DFT results

When Mo2O5 (Pmmn) (element: Mo) is calculated with r2SCAN+U+V, the average linear-response Hubbard U (r2SCAN) is 4.61 eV and the r2SCAN linear-response inter-site V averaged over the ligands is 1.51 eV.
We ran r2SCAN+U+V on NiRb2As2 (Cmcm) (element: Ni) and found that its average linear-response Hubbard U (r2SCAN) is 9.60 eV and its r2SCAN linear-response inter-site V averaged over the ligands is 0.38 eV.
We ran r2SCAN+U+V on CrBa2S4 (Pnma) (element: Cr) and found that its average linear-response Hubbard U (r2SCAN) is 5.73 eV and its r2SCAN linear-response inter-site V averaged over the ligands is 0.81 eV.